{"compound": "dissociative electron attachment to gas-phase SO(OH)2 yielding H⁻ and SO2(OH)", "system": "parent molecule: sulfurous acid", "method": "B2GP-PLYP-D3(BJ)//ωB97X-D3(BJ)", "remark": "not checked against measurements", "thermodynamic threshold energy at 0 K [eV]": 3.10}